First-principles data

| crystal | case | method | remark | result |
|---|---|---|---|---|
| rearranged fluorinated (10-10)-oriented wurtzite ZnO surface with F, after adsorption of 0.7 × 10¹⁴ HF molecules/cm² | 1.34 nm² surface cell | r2SCAN+rVV10 | a rebuilt layer, which a real surface needn't reach; from a provisional projection | mean ICOHP of the intact back bonds to F, O before the modification (surface Zn bonded to 1 F of the added atoms) -1.88 eV; mean ICOHP of the intact back bonds to F, O after the modification (surface Zn bonded to 1 F of the added atoms) -1.66 eV |
| fluorinated (110) face of rutile-phase SnO$_2$ carrying 4.7 terminal and 4.7 bridging fluorine atoms per square nanometer, after exchange of 2.3 oxygen atoms per square nanometer for 2 F apiece | 1.29 nm² surface cell | r2SCAN+rVV10 | a rebuilt layer, which a real surface needn't reach; from a provisional projection; sensitive to the slab's thickness | mean ICOHP of the intact back bonds to F, O before the modification (surface Sn bonded to 1 F of the added atoms) -4.50 eV; mean ICOHP of the intact back bonds to F, O after the modification (surface Sn bonded to 1 F of the added atoms) -4.72 eV |